| Crystal | Space group | Case | Method | Distance from the Mn atom to its nearest neighbour, N (charge -1) [Å] | Displacement of the Mn atom from the lattice site (charge -1) [Å] |
|---|---|---|---|---|---|
| ordered Ga0.125Al0.875N | Cm | Mn_Ga center, alloy with an ordered atomic arrangement | r2SCAN | 2.06 | 0.02 |